Calculated properties

- AuAgS₄ in P2/c, neutral silver antisite on the gold site, pure-element reservoirs, 24-atom supercell: r2SCAN+D3(BJ)-ATM formation energy 0.38 eV
- SrZnSbF in P4/nmm, neutral strontium vacancy, pure-element reservoirs, 32-atom supercell: HSE06 (remark: doubtful: it includes the strain energy of another functional's geometry) formation energy 3.91 eV